## Si2N2O/Si(001), Si dangling bond (backed by three Si, a centre of the Pb family) near the interface, 0.8 Å into the Si from interface 1, total charge 0, reaction: Si-H → H in one of that atom's back bonds
r2SCAN + transition-state theory with a kT/h prefactor results
remark: one path at one site in one model; the same calculation in HSE06 missed its lab check
log10 of the zero-point-corrected forward rate per second (at 125 °C): -7.8
log10 of the zero-point-corrected forward rate per second (at 400 °C): 0.9

## gas-phase reaction Ru(allyl)2 → Ru(allyl) + allyl
ωB97M-V//PBE0-D3(BJ) in PySCF results
remark: not checked against measurements; unsure, as CCSD(T) disagrees; a ground state's spin is unsure
bond dissociation enthalpy at 298 K: 309.8 kJ/mol

## W (110), bare, (cyclopentadienyl)trimethoxohafnium adsorbed on a full inhibitor layer of acetylacetone (enol) (bound by Hacac → C5H7O2* + ½ H2; 2.7 per nm²), less one molecule per cell,, A = 1.48 nm² per cell
optB88-vdW//r2SCAN+rVV10 results
remark: not checked against measurements
molecular adsorption energy (negative if bound): -1.88 eV

## aqueous [Cu(C2H4NO2)(OH)]⁻ ion, linear, singlet, ligand bound by 1 amine N; ligand, in any protonation state: glycinate
ωB97M-V/SMD//B3LYP-D4 with 12 explicit outer waters results
total intrinsic atomic orbital charge on the outer waters: -0.47 e

## CHC adlayer on the Ir(111) surface, in-plane cell area 1.03 nm²
optB88-vdW//rev-vdW-DF2 results
mean formation energy per adsorbate (1.0 per nm², against CH4(g) and H2(g)): 2.62 eV
mean formation energy per adsorbate (1.9 per nm², against CH4(g) and H2(g)): 2.72 eV
mean formation energy per adsorbate (2.9 per nm², against CH4(g) and H2(g)): 2.77 eV
mean formation energy per adsorbate (3.9 per nm², against CH4(g) and H2(g)): 2.81 eV

## a free-standing (110) film of 4 cation layers cut from rutile (P42/mnm) TiO2, 2×1 cell, with 2 NH3 taken up on each face per 38 Å² cell
r2SCAN+rVV10 results
remark: not checked against measurements; sensitive to the arrangement of H
magnitude of the difference between its faces' vacuum levels: 0.00 eV
change in ionisation energy from the bare film (from the bulk band edge, mean of both faces): -2.96 eV

## LiLaSn2 (Cmcm), r2SCAN structure, axes c < a < b
HSE results
product ρλ of resistivity and mean free path (constant mean free path, along a): 24.4 ×10⁻¹⁶ Ω m²
product ρλ of resistivity and mean free path (constant mean free path, along b): 75.1 ×10⁻¹⁶ Ω m²
product ρλ of resistivity and mean free path (constant mean free path, along c): 26.0 ×10⁻¹⁶ Ω m²
product ρλ of resistivity and mean free path (constant mean free path, from the conductivity's mean over directions): 32.4 ×10⁻¹⁶ Ω m²

## hexagonal La2O3 (P-3m1), W on La's site, in the growth that favours it most, with chemical potentials relative to the elements of 0 eV for W and -3.52 eV for La
r2SCAN with HSE06 band edges results
remark: not checked against measurements
formation energy with Fermi level at valence band top (charge -3): 16.34 eV
formation energy with Fermi level in mid gap: 0.56 eV

## one Ir atom on free-standing monolayer 1T-ZrS2 with two S vacancies, one in each face and as close as they can be, where it lands
r2SCAN+rVV10 results
remark: the spin state depends on the k-mesh
Hirshfeld moment of Ir: 0.00 μB
net spin moment: 1 μB

## Cu(100), with half a layer of Cl in fourfold hollows (c(2×2)), H2 adsorbed, A = 1.01 nm² per cell
r2SCAN+rVV10 results
remark: not checked against measurements
molecular adsorption energy (negative if bound): -0.04 eV

## DB_In (back bonds to 2 P + 1 O) near the HfO2/InP interface on the In-terminated (001) face of InP, 0.9 Å into the InP from interface 2, the lower cation-terminated (001) face of InP against HfO2, total charge +1, reaction: In-H + H on an anion → bare In + H2
HSE results
remark: one path at one site in one model; not checked against measurements
energy of the initial state relative to the neutral dangling bond alone, H2 in the gas and a hole at the valence edge of InP: -1.24 eV
energy of the transition state relative to the neutral dangling bond alone, H2 in the gas and a hole at the valence edge of InP: -1.15 eV
energy of the final state relative to the neutral dangling bond alone, H2 in the gas and a hole at the valence edge of InP: -1.89 eV

## AlN, carbon replacing nitrogen adjacent to lithium replacing aluminum, ground-state structure at each charge state q
r²SCAN results
remark: not checked against measurements
lowest principal value of the elastic dipole (positive if it expands the crystal) (charge -1, Fermi level at the valence band top): -4.4 eV
middle principal value of the elastic dipole (positive if it expands the crystal) (charge -1, Fermi level at the valence band top): 15.8 eV
highest principal value of the elastic dipole (positive if it expands the crystal) (charge -1, Fermi level at the valence band top): 15.8 eV